First-principles data

With r²SCAN+rVV10, we obtain for ScOF (R-3m) an E_form of -4.06 eV/atom. With r2SCAN, we obtain for Ba3 Cd2 O9 Zn4 (No. 71) a net spin moment of 0.00 μB/atom. With r²SCAN+rVV10, we obtain for the Br3 Cd1 Pb1(10-14) surface (No. 148) (remark: perhaps lowered by a distortion) a γ_surf of 0.11 J/m^2. Calculations on the (001) surface of CsW2P2 (I4/mmm) with PBE yield a γ_surf of 0.21 J/m^2. With r²SCAN broken-symmetry total energies, we obtain for the NV⁻ center with two Ge cap atoms in 3C-SiC containing 0.9% ¹³C and 4.7% ²⁹Si under (0, +0.6, 0)% strain a singlet energy relative to the triplet of 0.15 eV. Calculations on Hf1 Li2 N2 (No. 164) with r2SCAN yield an E_form of -1.36 eV/atom. With r2SCAN, we obtain for Li1 N2 P1 (No. 33) a modulus of elasticity in shear of 113 GPa and an E of 268 GPa. Calculations on H3 Mg1 Na1 (No. 227) with HSE06 yield a calculated band-gap energy of 2.48 eV. Calculations on KPt3Si (Pm-3m) with r²SCAN+rVV10 yield an atomic volume of 19.6 A^3/atom. Calculations on Cd1 O4 Te1 (No. 14) with r²SCAN+rVV10 yield an atomic volume of 12.4 A^3/atom. With our DFT code (PBEsol with a tuned U), we obtain for h⁺ in Ga2O3 (corundum) at +3% and −1% strain a self-localisation energy of 0.591 eV, a migration barrier of 0.409 eV and an optical depth of the localised level of 2.28 eV. With r2SCAN, we obtain for La2ZnO3S (R3m) a density of 5.60 g cm⁻³, an E_hull (compound itself excluded from the hull) of 23 meV atom⁻¹ and an energy of cohesion of 5.89 eV/atom. Calculations on Br4 Nb1 O1 Tl1 (No. 5) with r²SCAN+rVV10 yield a net spin moment of 0.00 μB/atom. Calculations on Lu1 O8 Rb1 W2 (No. 164) with r2SCAN yield an E_form of -2.71 eV/atom. With r2SCAN, we obtain for the neutral V_Pt defect in Al7 Pt2 Ti1 (No. 139) a vacancy formation energy of the most electronegative element of 3.99 eV and a vacancy-induced change in total magnetic moment of 0.00 μ_B. Calculations on the Ba1 Ir4 Lu3(001) surface (No. 123) (terminated at a different atomic plane) with r2SCAN yield a γ_surf of 1.48 J/m^2. With VASP (PBEsol with hybrid band edges), we obtain for Ge:Al ([Al] = 10^17.9 cm⁻³) grown at 750 °C (remark: an upper limit) a log10 of the compensating charge density in e/cm³ of 12. With HSE06, we obtain for Cu1 Na2 O2 Tl1 (No. 139) a calculated direct band gap of 0.74 eV. With r2SCAN, we obtain for Ca1 Li2 N2 Sr1 (No. 11) a density of 3.07 g cm⁻³, an E_hull (compound itself excluded from the hull) of 5 meV atom⁻¹ and an energy of cohesion of 3.46 eV/atom. Calculations on Mo2 S3 (No. 11) with r2SCAN yield a net spin moment of 0.03 μB/atom. With r²SCAN+rVV10, we obtain for Al1 K1 S5 Zn3 (No. 31) (nonmagnetic calculation) a density of 3.30 g cm⁻³ and an energy of cohesion of 3.64 eV/atom. Calculations on B2 TlCl with an optimally tuned hybrid (PBE-based) yield a tuned short-range exact-exchange admixture of 35.8 % and a mean-square spread of the Wannier orbital chosen for optimal tuning of 1.95 Å². Calculations on half-Heusler MgPdSb with r2SCAN yield a net spin moment of 0.00 μB/atom. With our DFT code (PBEsol), we obtain for Si: the Si(001) surface with 1 C, 2 Ge and 1 H added, structure f62fe6 an E − E_start of -1.61 eV.